With r2SCAN + T-matrix and Boltzmann transport, we obtain for W on In's site in ZnInGaO4 (R3m) (ordered model, charge +2, 1 unpaired electron, no free-carrier scattering, 1e20 defects/cm³) (remark: this method missed its lab check on dopants that give free carriers; leaves out scattering by the defect's spin or reorientation; the change in the bonds probably reaches beyond the atoms calculated; the real, disordered material conducts heat much less well) a ⟨τph-def⁻¹⟩ at 0.5 THz (mass difference only) of 0.0059 ns⁻¹, a ⟨τph-def⁻¹⟩ at 1 THz (mass difference only) of 0.10 ns⁻¹, a ⟨τph-def⁻¹⟩ at 1.5 THz (mass difference only) of 0.70 ns⁻¹, a ⟨τph-def⁻¹⟩ at 2 THz (mass difference only) of 5.5 ns⁻¹, a ⟨τph-def⁻¹⟩ at 3 THz (mass difference only) of 14 ns⁻¹ and a ⟨τph-def⁻¹⟩ at 4 THz (mass difference only) of 28 ns⁻¹.

Calculations on Cr_{In} in indium(III) arsenide (charge +1, 2 unpaired electrons, no free-carrier scattering, 1e20 defects/cm³) with HSE06 (partly with r2SCAN force constants) + T-matrix and Boltzmann transport (remark: the same calculation in r2SCAN missed its lab check on dopants that give free carriers; leaves out scattering by the defect's spin or reorientation) yield a ⟨τph-def⁻¹⟩ at 0.5 THz (mass difference only) of 0.016 ns⁻¹, a ⟨τph-def⁻¹⟩ at 1 THz (mass difference only) of 0.35 ns⁻¹, a ⟨τph-def⁻¹⟩ at 1.5 THz (mass difference only) of 4.0 ns⁻¹ and a ⟨τph-def⁻¹⟩ at 2 THz (mass difference only) of 24 ns⁻¹.

Calculations on W_{B} in zinc blende boron monophosphide (F-43m, no. 216) (neutral, 1 unpaired electron, 1e20 defects/cm³) with r2SCAN + T-matrix and Boltzmann transport (remark: this method missed its lab check; leaves out scattering by the defect's spin or reorientation; rough, as its electronic state depends on the k-points; the force constants are rough; sensitive to a small gap between the defect's levels) yield a ⟨τph-def⁻¹⟩ at 1.5 THz (mass difference only) of 1.5 ns⁻¹, a ⟨τph-def⁻¹⟩ at 2 THz (mass difference only) of 6.7 ns⁻¹, a ⟨τph-def⁻¹⟩ at 3 THz (mass difference only) of 150 ns⁻¹, a ⟨τph-def⁻¹⟩ at 4 THz (mass difference only) of 660 ns⁻¹, a ⟨τph-def⁻¹⟩ at 6 THz (mass difference only) of 78 ns⁻¹ and a ⟨τph-def⁻¹⟩ at 8 THz (mass difference only) of 69 ns⁻¹.

With r2SCAN + T-matrix and Boltzmann transport, we obtain for Gd_{In} in bixbyite indium sesquioxide (C2-symmetric In site, neutral, 1e20 defects/cm³) (remark: this method missed its lab check) a ⟨τph-def⁻¹⟩ at 0.5 THz (mass difference only) of 0.0022 ns⁻¹, a ⟨τph-def⁻¹⟩ at 1 THz (mass difference only) of 0.037 ns⁻¹, a ⟨τph-def⁻¹⟩ at 1.5 THz (mass difference only) of 0.22 ns⁻¹, a ⟨τph-def⁻¹⟩ at 2 THz (mass difference only) of 0.91 ns⁻¹, a ⟨τph-def⁻¹⟩ at 3 THz (mass difference only) of 7.5 ns⁻¹ and a ⟨τph-def⁻¹⟩ at 4 THz (mass difference only) of 12 ns⁻¹.

With r2SCAN + T-matrix and Boltzmann transport, we obtain for Pd_{Ga} in beta-gallia (octahedral Ga site, charge +1, no free-carrier scattering, 1e20 defects/cm³) (remark: this method missed its lab check on dopants that give free carriers; the longest shear waves are probably too slow) a ⟨τph-def⁻¹⟩ at 1 THz (mass difference only) of 0.024 ns⁻¹.

Calculations on Ce on Zn's site in wurtzite ZnO (P63mc) (charge +2, no free-carrier scattering, 1e20 defects/cm³) with HSE06 (partly with r2SCAN force constants) + T-matrix and Boltzmann transport (remark: the same calculation in r2SCAN missed its lab check on dopants that give free carriers; the longest shear waves are probably too slow) yield a ⟨τph-def⁻¹⟩ at 0.5 THz (mass difference only) of 0.015 ns⁻¹ and a ⟨τph-def⁻¹⟩ at 1 THz (mass difference only) of 0.26 ns⁻¹.